First-principles data

zinc blende Si$_{0.5}$Ge$_{0.5}$ (F$\bar{4}$3m, no. 216), complex formed by the Si vacancy and substitutional C on the Si site, atomically ordered alloy, net magnetization 1 μB/cell (q = -1), 0 μB/cell (q = -2); HISS (remark: the spin is unsure; the same atoms are lower as another defect; a lower electronic state was found; a real capture probably passes through an excited state; such barriers missed their lab check, and real ones can be far lower); Marcus barrier height for electron trapping at the defect with charge -1: 0.00 eV; Marcus hole-capture barrier, q = -2: 0.69 eV
p(2×2) asymmetric-dimer reconstruction of clean Si(100), surface Si atom (bonded to 3 Si, and to S of the adsorbate; 0.2 Å below the adsorbate-free surface's top heavy atom) beside reacted MeSH (split into CH3S (on Si) and H (on Si)), θ = 0.85 nm⁻²; PBEsol ΔSCF on r2SCAN+rVV10 geometries (remark: its lab check passed, but had no case like this; other products may be lower); Si 2p3/2 binding energy (referenced to the vacuum level of the adsorbate-free surface, calibrated to one measured line): 104.91 eV; Si 2p3/2 BE shift from the substrate signal: 0.57 eV
the reaction AlBrCl3* → AlBrCl2* + Cl* on Al-terminated Al3Ta(110); r2SCAN+rVV10//rev-vdW-DF2 (remark: this method puts whole depositions too far uphill); energy of reaction with all species adsorbed separately: -0.20 eV
pristine Mo(110), surface Mo atom (bonded to 10 Mo, and to Cl and Al of the adsorbate; 0.1 Å above the adsorbate-free surface's top heavy atom) beside reacted AlMe2Cl (split into C2H6Al (on Mo) and Cl (on Mo)), θ = 0.89 nm⁻²; PBEsol ΔSCF on r2SCAN+rVV10 geometries (remark: its lab check passed, but had no case like this; other products may be lower); molybdenum 3d5/2 electron binding energy below the Fermi level after calibration against a single experimental peak: 227.78 eV; Mo 3d5/2 BE shift from the substrate signal: -0.12 eV
indium zinc oxide (amorphous, 1 In per 2 Zn), In atom (bonded to 6 O at 2.14 to 2.27 Å) (the lower in coupling of 2 such), non-defective cell, melt-quench realization 2; r2SCAN meta-GGA (remark: such values missed their lab check, which had only other elements; a learned potential made the glass); ¹¹⁵In nuclear quadrupole coupling constant (C_Q): -147 MHz; asymmetry η$_Q$ of the quadrupole coupling tensor: 0.47
low quartz (O$_2$Si), substitutional Sc on the Si site, total magnetic moment 2 μB for q = +1 and 1 μB for q = 0, metastable configuration at q = +1; DD-r2SCAN (remark: the same atoms are lower as another defect; such barriers missed their lab check, and real ones can be far lower); Marcus hole-capture barrier, q = 0: 0.04 eV
interstitially C-doped Σ9 (114)[1$\bar{1}$0] symmetric tilt GB of bcc W, GB coverage of one C atom per 0.21 nm², uniaxial strain along the GB normal at 0 K with no lateral strain, 34-site bicrystal supercell, shortest dimension 4.5 Å, 13 Å between GBs, zero strain at the solute-free bicrystal length, positive in tension; r2SCAN meta-GGA; normal stress σ$_n$ (ε = 0%): -3.4 GPa; normal stress σ$_n$ (ε = 3%): 10.6 GPa; normal stress σ$_n$ (ε = 6%): 21.8 GPa; normal stress σ$_n$ (ε = 9%): 30.7 GPa; normal stress σ$_n$ (ε = 12%): 37.0 GPa; normal stress σ$_n$ (ε = 15%): 41.3 GPa
O-site vacancy in amorphous quaternary In–Ga–Zn–O, In:Ga:Zn = 2:1:1, model 2 (171 atoms/cell); r2SCAN + transition-state theory (remark: a learned potential made the glass; not checked against measurements; corrected for the glass's own relaxation); log10 of the defect diffusivity in cm²/s, charge +2, 100 °C: -17.7; log10 of the defect diffusivity in cm²/s, charge +2, 200 °C: -14.4; log10 of the defect diffusivity in cm²/s, charge +2, 300 °C: -12.2; log10 of the defect diffusivity in cm²/s, charge +2, 400 °C: -10.8